r2SCAN gives L12 AlCu$_{3}$ a formation energy of -0.19 eV per atom. In experiments on AlCu3 (phase not stated), the formation enthalpy is -16.8 kcal/mol (298 K). PET-MAD-S 1.6 (machine-learned potential) predicts that tetragonal CsCdSb [No. 129] has a formation energy of -0.54 eV per atom. SevenNet-l3i5 (machine-learned potential) gives Cd2SnSiSb4 [I-4] a formation energy of 0.00 eV per atom. vdW-DF2 gives trigonal Zr$_{3}$Nb$_{2}$MoN$_{6}$ [No. 156] a formation energy of -1.16 eV per atom. optB88-vdW gives Sn3GeSi6 [R3m] (remark: doubtful: it includes the strain energy of another functional's geometry) a formation energy of 0.17 eV per atom. PET-OMat-S (machine-learned potential) gives orthorhombic CsZnCuSe$_{2}$ [No. 67] a formation energy of -0.73 eV per atom. AM05 gives hexagonal CaCuP [No. 194] a formation energy of -0.87 eV per atom. HSE06 gives rhombohedral AlFeB$_{2}$O$_{6}$ [No. 148] (remark: not the ground state) a formation energy of -2.47 eV per atom. r2SCAN gives tetragonal CsLiOsO$_{4}$ [No. 82] a formation energy of -1.48 eV per atom. PBEsol+D3 gives rhombohedral Ba$_{2}$AgO$_{2}$F [No. 166] a formation energy of -2.46 eV per atom. HSE06 gives Nb2Fe3Co [R-3m] (remark: doubtful) a formation energy of -0.02 eV per atom. OFR2 predicts that K2RuBr6 [Fm-3m] has a formation energy of -1.20 eV per atom. r²SCAN+SOC gives tetragonal Ti$_{2}$Mo [No. 139] a formation energy of -0.05 eV per atom. TM predicts that rhombohedral BaZnInSn [No. 160] (remark: doubtful: it includes the strain energy of another functional's geometry) has a formation energy of -0.32 eV per atom. HSE06 gives monoclinic AlBiSe$_{2}$ [No. 15] a formation energy of -0.66 eV per atom. HSE06 gives orthorhombic TaTi$_{2}$N$_{3}$ [No. 38] a formation energy of -1.38 eV per atom. PBEsol gives monoclinic In$_{6}$P$_{4}$SbAs [No. 8] a formation energy of -0.15 eV per atom. vdW-DF2 predicts that tetragonal MgFe$_{2}$SiP [No. 107] has a formation energy of -0.30 eV per atom. PBEsol predicts that Pt3Pd [Pm-3m] has a formation energy of -0.03 eV per atom. HSE06 predicts that rhombohedral TiZrSnSe$_{6}$ [No. 146] (remark: doubtful: it includes the strain energy of another functional's geometry) has a formation energy of -1.01 eV per atom. r2SCAN predicts that tetragonal PtNi$_{2}$Co$_{3}$ [No. 123] has a formation energy of -0.01 eV per atom. r²SCAN+D3(BJ) gives triclinic ZnAsSe$_{2}$S [No. 2] a formation energy of -0.30 eV per atom. LDA gives ZrTiS4 [Imma] a formation energy of -1.56 eV per atom. PBEsol predicts that tetragonal AgGa$_{2}$SbTe$_{2}$ [No. 119] has a formation energy of -0.17 eV per atom.